Calculated properties

Crystal	Space group	Case	Theory	Remark	Enthalpy of formation [eV per atom]
monoclinic ZnAl2SnN4	Pm	-	PET-OMAD-S (machine-learned potential)	-	-0.7
trigonal PbSn2Se2Te	P3m1	-	DFT (LDA)	-	-0.4
tetragonal NbRuIr2	P4/mmm	-	DFT (r2SCAN)	-	-0.6
trigonal TiReSTe3	P3m1	-	DFT (LDA)	-	-0.4
monoclinic TiVPtS6	Cm	-	BEEF-vdW	-	-0.8
orthorhombic HfZr6In	Cmmm	Cmmm site ordering	DFT-PBEsol	doubtful: it relaxed to a cell whose proportions differ from the given one's by over 8%	-0.1
orthorhombic Ta6MoW4Fe	Imm2	-	r²SCAN+rVV10	doubtful: it includes the strain energy of another functional's geometry	-0.1
tetragonal UMo4C4	I4/m	-	DFT-PBEsol	-	-0.2
MoSeTe	Cm	-	r²SCAN+rVV10	-	-0.5
SrAg3Ga2	P6/mmm	-	PET-OMat-S (machine-learned potential)	-	-0.3
HfSeH2	R3m	-	RPA@r²SCAN	-	-0.8
tetragonal BaIn6Pb2	P4/mmm	-	hybrid DFT (HSE06)	-	-0.1
monoclinic KAlS2	C2	-	DFT (r2SCAN)	-	-1.5
monoclinic C3Cl3BrN2S3	P2_1/m	-	r²SCAN+D3(BJ)+SOC	-	0.1
orthorhombic Ru2PtPdNi4	Pmm2	-	DFT-PBEsol	-	0.2
rhombohedral Sn3Ge5	R3m	-	DFT (r2SCAN)	-	0.1